Simulation summary

At the r2SCAN level, PbTe3 (lead telluride) [P4/mmm, no. 123] shows an electronic density of states near the Fermi level (within about 0.4 eV) of 0.417 states/eV per atom.
At the HISS level, Rh2Pt intermetallic [P-3m1, no. 164] shows an electronic density of states near the Fermi level (within about 0.4 eV) of 0.951 states/eV per atom.
At the r²SCAN+D3(BJ) level, silicon at the carbon position (Si(C)) in Mo2GaC (molybdenum gallium carbide) [R3m, no. 160] (1 of 7 replaced) shows an electronic density of states near the Fermi level (within about 0.4 eV) of 0.508 states/eV per atom.
According to HSEsol, HfTiTaPd [P4mm] has an electronic density of states near the Fermi level (within about 0.4 eV) of 0.696 states/eV per atom.